dicobalt hexacarbonyl tert-butylacetylene adsorbed on bare monoclinic HfO2(-111), molecularly adsorbed at 0.76 per nm² by r2SCAN+rVV10 (remark: at best metastable, as a reacted form is lower in r2SCAN+rVV10) → surface distortion energy 1.57 eV, adsorbate deformation energy 1.88 eV, interaction energy of adsorbate and substrate frozen in their adsorbed geometries -5.40 eV, non-local dispersion part of the adsorption energy -0.86 eV
amorphous In-Ga-O with In:Ga = 3:1, In atom (neighbours O at 2.08, 2.11, 2.19, 2.23, 2.46 and 2.48 Å; nearest metal Ga at 3.17 Å; 2.74 Å from the defect) at interstitial H (charge +1; as a hydroxyl; nearest metals In at 2.7 Å, In at 2.8 Å, In at 2.8 Å, In at 3.0 Å and In at 3.0 Å) by r2SCAN meta-GGA (remark: such values missed their lab check, which had only other elements; a learned potential made the glass; includes a lasting rearrangement of the glass) → quadrupole coupling constant C_Q of ¹¹⁵In 271 MHz, EFG tensor asymmetry 0.68
CaF2 (Fm-3m), O on F's site, in its lowest form at each charge by DD-r2SCAN (remark: not checked against measurements) → triply degenerate eigenvalue of the elastic dipole tensor (q = -1, E_F = E_v, > 0 for dilatation of the crystal) 3.3 eV
the gas-phase dissociation BBrI → BI + Br by r2SCAN-D4//ωB97X-D3(BJ) (remark: not checked against measurements) → 0 K bond dissociation energy 3.36 eV
amorphous Ga-Zn-O with Ga:Zn = 1:5, O atom (bonded to 1 Ga and 3 Zn; 3.22 Å from the defect) at an O vacancy (charge 0; the missing O was bonded to 4 Zn; nearest metals Zn at 1.5 Å, Zn at 1.7 Å, Zn at 2.0 Å, Zn at 2.1 Å and Zn at 2.8 Å) by LAK on r2SCAN geometries (remark: such values missed their lab check; a learned potential made the glass) → ¹⁷O quadrupolar coupling constant C_Q -1.60 MHz
Ge-Ge bond cleavage in GeF3-GeH3 (a cluster model of germanium) by HF2⁻ in aqueous solution, 3 additional explicit water molecules, 1 M etchant, associative mechanism by ωB97M-V/SMD//B3LYP-D4 (remark: this method missed its lab check) → ΔG_TS4 relative to the sum of the isolated reactants (transfer of 2 H, T = 25 °C) 123.4 kJ/mol, Gibbs free energy of the product complex relative to the separated reactants at 25 °C -6.0 kJ/mol
amorphous InGaZnO4, Zn atom (neighbours O at 1.91, 1.95, 2.01 and 2.12 Å; nearest metal Ga at 3.06 Å; 6.27 Å from the defect) at an O vacancy (charge +1; the missing O was bonded to 2 Ga and 1 Zn; nearest metals Ga at 1.1 Å, Zn at 2.1 Å, Ga at 2.8 Å, Ga at 3.0 Å and Ga at 3.2 Å) by HSE06 on r2SCAN geometries (remark: a learned potential made the glass; this form is never the stable one in HSE06) → spin-up minus spin-down s-electron count in the atomic PAW sphere 0.002 electrons, p component of the local spin magnetization in the PAW sphere 0.001 electrons, d-projected spin population within the atomic PAW sphere 0.001 electrons
the gas-phase dissociative ionization e⁻ + InClBr2 → InClBr + Br⁺ + 2 e⁻ by CCSD(T)//ωB97X-D3(BJ) (remark: not checked against measurements) → 0 K thermochemical limit for the reaction 14.84 eV